Calculated properties

With RPBE//r²SCAN+rVV10, we obtain for the reaction La(CF3COO)2* + Cl* → La vacancy + LaCl(CF3COO)2(g) at a top La atom (originally bonded to 8 Cl) on LaCl3(10-10) facet (1.96 nm² surface cell) (remark: not checked against measurements) an etch product desorption energy of 1.82 eV.
Calculations on the reaction ZrH* + 3 F* → ZrHF3(g) at the added Zr atom (originally bonded to 6 F) on β-ZrF4(100) decorated with a single ZrF4 unit (1.54 nm² surface cell) with ωB97M-V//r²SCAN+rVV10 (remark: not checked against measurements) yield an etch product desorption energy of 1.89 eV.
With HSE06-D3(BJ)//r²SCAN+rVV10, we obtain for the reaction Cu(TMEDA)* + Cl* → Cu vacancy + CuCl(TMEDA)(g) (TMEDA = tetramethylethylenediamine) at a top Cu atom (originally bonded to 3 Cl) on CuCl(110) facet (1.60 nm² surface cell) (remark: not checked against measurements; the whole slab distorted, so it may not be the real surface) an etch product desorption energy of 1.97 eV.
Calculations on the reaction Hf(NMe2)2* + 2 F* → Hf vacancy + HfF2(NMe2)2(g) at a top Hf atom (originally bonded to 6 F; already out on the surface, 6.3 Å from its lattice site) on fluorinated (-111) facet of m-HfO2 carrying 18.3 F per square nanometre (reconstructed surface, 1.31 nm² cell) with HSE06-D3(BJ)//r²SCAN+rVV10 (remark: not checked against measurements; includes a rearrangement of the surface; the surface has many rebuilt forms, and lower ones may exist; the surface is metastable, as it has a lower form) yield an etch product desorption energy of 2.86 eV.
Calculations on the reaction Sc(N2H4)2* + 3 F* → Sc vacancy + ScF3(N2H4)2(g) at a top Sc atom (originally bonded to 5 F) on (100) ScF3 at the fivefold site (1.62 nm² surface cell) with HSE06-D3(BJ)//r²SCAN+rVV10 (remark: not checked against measurements; a state may be metastable; includes a rearrangement of the surface; the vacancy's form may be peculiar to r2SCAN+rVV10) yield an etch product desorption energy of 6.07 eV.
With RPBE//r²SCAN+rVV10, we obtain for the reaction Sn(OiPr)* + 3 F* → Sn vacancy + SnF3(OiPr)(g) at a top Sn atom (originally bonded to 5 O and 1 F) on fluorinated rutile SnO2(110) slab with 9.3 surface F per nm² (1.29 nm² surface cell) (remark: not checked against measurements; a state may be metastable; sensitive to the slab's thickness) an etch product desorption energy of 2.30 eV.
With rev-vdW-DF2//r²SCAN+rVV10, we obtain for the reaction HfH2* + 2 F* → Hf vacancy + HfH2F2(g) at a top Hf atom (originally bonded to 6 F) on HfOF2 (amorphous) (1.39 nm² surface cell) (remark: not checked against measurements; one site of one small amorphous model) an etch product desorption energy of 2.53 eV.
With HSE06-D3(BJ)//r²SCAN+rVV10, we obtain for the reaction Mg(CF3COO)2* → Mg vacancy + Mg(CF3COO)2(g) at a top Mg atom (originally bonded to 5 F) on MgF2(110) (1.58 nm² cell) (remark: not checked against measurements; a state may be metastable) an etch product desorption energy of 5.26 eV.
With RPBE//r²SCAN+rVV10, we obtain for the reaction Mn(CF3COO)* + Cl* → Mn vacancy + MnCl(CF3COO)(g) at a top Mn atom (originally bonded to 5 Cl) on MnCl2(10-14) facet (1.58 nm² surface cell) (remark: not checked against measurements) an etch product desorption energy of 0.66 eV.
Calculations on the reaction PdBr* + Cl* → Pd vacancy + PdClBr(g) at a top Pd atom (originally bonded to 4 Cl) on α-PdCl2, (110) surface (1.55 nm² surface cell) with RPBE//r²SCAN+rVV10 (remark: not checked against measurements; another spin state is close in energy) yield an etch product desorption energy of 2.31 eV.
With r²SCAN+rVV10, we obtain for the reaction Sn(dmae)2* + 2 F* → Sn vacancy + SnF2(dmae)2(g) (dmae = 2-dimethylaminoethoxide) at a top Sn atom (originally bonded to 6 F) on SnF4(001) facet (1.65 nm² surface cell) (remark: not checked against measurements) an etch product desorption energy of 4.62 eV.
Calculations on the reaction Ni(NMe2)* + F* → Ni vacancy + NiF(NMe2)(g) at a top Ni atom (originally bonded to 5 F) on NiF2(110) facet (1.20 nm² surface cell) with HSE06-D3(BJ)//r²SCAN+rVV10 (remark: not checked against measurements) yield an etch product desorption energy of 3.91 eV.
Calculations on the reaction CaCl2(NH3)2* + 2 H* (on O) → Ca vacancy holding 2 H + CaCl2(NH3)2(g) at a top Ca atom (originally bonded to 5 O) on bare CaO(100) surface (1.37 nm² surface cell) with rev-vdW-DF2//r²SCAN+rVV10 (remark: not checked against measurements; a state may be metastable) yield an etch product desorption energy of 2.79 eV.
Calculations on the reaction SrBr2* → Sr vacancy + SrBr2(g) at a top Sr atom (originally bonded to 7 F) on SrF2(111) facet (1.29 nm² surface cell) with rev-vdW-DF2//r²SCAN+rVV10 (remark: not checked against measurements; a state may be metastable) yield an etch product desorption energy of 5.91 eV.
Calculations on the reaction Y(py)* + 3 F* → Y vacancy + YF3(py)(g) (py = pyridine) at a top Y atom (originally bonded to 3 O and 3 F) on fluorinated bixbyite Y2O3(111) with 3.1 F/nm² (1.94 nm² surface cell) with HSE06-D3(BJ)//r²SCAN+rVV10 (remark: not checked against measurements; a state may be metastable) yield an etch product desorption energy of 7.84 eV.
With HSE06-D3(BJ)//r²SCAN+rVV10, we obtain for the reaction Zn(hfac)* + F* → Zn vacancy + ZnF(hfac)(g) at a top Zn atom (originally bonded to 5 F) on ZnF2(101) facet (1.32 nm² surface cell) (remark: not checked against measurements) an etch product desorption energy of 3.47 eV.